Calculated properties

Q: What does r2SCAN meta-GGA give for orthorhombic NiGe (Pnma) (+2% uniaxial strain along [001], other dimensions held)?
A: The density of electronic states g(E) within roughly 0.2 eV on either side of the Fermi level is 0.330 states/eV per atom, the E_strained − E_unstrained is 2.994 meV per atom and the σ_uniaxial (tensile > 0) is 3.451 GPa.

Q: What does mBEEF give for ScLa3O (#221)?
A: The density of electronic states g(E) within roughly 0.2 eV on either side of the Fermi level is 0.925 states/eV per atom.